Q: What does transition-state theory on optB88-vdW//r2SCAN+rVV10 give for the reaction O-H* + Ru(EtCp)2 → O-Ru(EtCp)* + EtCpH (Ru(EtCp)2 = bis(ethylcyclopentadienyl)ruthenium) at a full inhibitor layer of bis(dimethylamino)dimethylsilane (bound by SiMe2(NMe2)2 + H* → SiC4H12N* + C2H7N; 0.7 per nm²) on methylated amorphous SiO2 (a model of SiOCH), with 2.8 Si-CH3 and 1.4 OH per nm² (1.45 nm² cell, gas at 10 Pa) (remark: not checked against measurements; an unconfirmed saddle; one patch of a glass that a learned potential made; the slab may have a lower form; with estimated vibrations)?
A: The log10 of the net rate per site in s⁻¹ at 150 °C, for this reaction in the absence of competing ones is -19.3, the log10 of the net rate per site in s⁻¹ at 250 °C, for this reaction in the absence of competing ones is -14.8 and the log10 of the net rate per site in s⁻¹ at 350 °C, for this reaction in the absence of competing ones is -11.8.